First-principles data

Within DFT (r2SCAN), quartz (SiO<sub>2</sub>) in No. 154 is found to have a fixed-lattice dE_CBM/dT at room temperature of -0.37 meV/K, a conduction band edge shift due to zero-point motion in a fixed cell of -262 meV and an electron–phonon renormalisation of the conduction band minimum at room temperature with fixed lattice parameters of -324 meV.

CsAuSe3 in C2/c was studied in DFT (r2SCAN), where its fixed-lattice dE_CBM/dT at room temperature equals -0.34 meV/K, its conduction band edge shift due to zero-point motion in a fixed cell equals -37 meV and its electron–phonon renormalisation of the conduction band minimum at room temperature with fixed lattice parameters equals -118 meV.

Within DFT (r2SCAN), zircon-type HfSiO<sub>4</sub> is found to have a temperature coefficient of the valence band edge at room temperature (fixed lattice) of 0.33 meV/K, a ZPR_v at fixed lattice constants of 293 meV and a phonon-induced shift of the valence band top at room temperature in a fixed cell of 343 meV.

YCuOSe in P4/nmm was studied in DFT (r2SCAN), where its fixed-lattice dE_CBM/dT at room temperature equals 0.00 meV/K, its conduction band edge shift due to zero-point motion in a fixed cell equals -44 meV and its electron–phonon renormalisation of the conduction band minimum at room temperature with fixed lattice parameters equals -35 meV.

Within DFT (r2SCAN), hexagonal CaIn<sub>2</sub>P<sub>2</sub> in No. 194 is found to have a temperature coefficient of the valence band edge at room temperature (fixed lattice) of -0.03 meV/K, a ZPR_v at fixed lattice constants of 12 meV and a phonon-induced shift of the valence band top at room temperature in a fixed cell of 4 meV.

Within DFT (r2SCAN), α-B is found to have a fixed-lattice dE_CBM/dT at room temperature of -0.19 meV/K, a conduction band edge shift due to zero-point motion in a fixed cell of -156 meV and an electron–phonon renormalisation of the conduction band minimum at room temperature with fixed lattice parameters of -180 meV.

Within DFT (r2SCAN), cubic ordered In<sub>0.875</sub>Al<sub>0.125</sub>P in No. 216 is found to have a temperature coefficient of the valence band edge at room temperature (fixed lattice) of 0.13 meV/K, a ZPR_v at fixed lattice constants of 28 meV and a phonon-induced shift of the valence band top at room temperature in a fixed cell of 55 meV.

Within DFT (r2SCAN), half-Heusler ScNiSb is found to have a temperature coefficient of the valence band edge at room temperature (fixed lattice) of 0.07 meV/K, a ZPR_v at fixed lattice constants of 13 meV and a phonon-induced shift of the valence band top at room temperature in a fixed cell of 26 meV.